Calculated properties

- m-hafnium oxide, nearest-neighbor In_Hf–Hᵢ pair, ground-state structure at each charge state q: DD-r²SCAN (remark: the supercell may bias an open shell's anisotropy; not checked against measurements) P_min (q = +1, EF at VBM), lowest principal value of the elastic dipole tensor Pij (P > 0 for expansion) 2.6 eV, elastic dipole P_mid (intermediate eigenvalue, positive for outward expansion of the crystal), charge +1, EF = VBM 8.4 eV, elastic dipole tensor, max. principal value (q = +1, EF at VBM, > 0 for expansion) 9.2 eV
- w-aluminum nitride, nearest-neighbor Ge_Al–Hf_Al pair, ground-state structure at each charge state q: HSE06 (remark: not checked against measurements) lowest eigenvalue of the elastic dipole tensor in charge state 0 (positive for lattice expansion) 11.1 eV, P2 (q = 0), elastic dipole tensor eigenvalue with P1 ≤ P2 ≤ P3 (positive for expansion) 19.1 eV, largest principal value of the elastic dipole tensor in charge state 0 (positive for lattice expansion) 26.9 eV
- 4H-silicon carbide in #186, nearest-neighbor Vac_C–Vac_Si pair, ground-state structure at each charge state q: HSE06 (remark: not checked against measurements) P_min (q = -1, EF at VBM), lowest principal value of the elastic dipole tensor Pij (P > 0 for expansion) -8.0 eV, elastic dipole P_mid (intermediate eigenvalue, positive for outward expansion of the crystal), charge -1, EF = VBM -0.3 eV, elastic dipole tensor, max. principal value (q = -1, EF at VBM, > 0 for expansion) 6.1 eV
- α-Al2O3 in R-3c, Cl on O's site next to F on O's site, in its lowest form at each charge: DD-r²SCAN (remark: the pair may not be bound; not checked against measurements) P_min (q = +2, EF at VBM), lowest principal value of the elastic dipole tensor Pij (P > 0 for expansion) 13.6 eV, elastic dipole P_mid (intermediate eigenvalue, positive for outward expansion of the crystal), charge +2, EF = VBM 19.5 eV, elastic dipole tensor, max. principal value (q = +2, EF at VBM, > 0 for expansion) 43.4 eV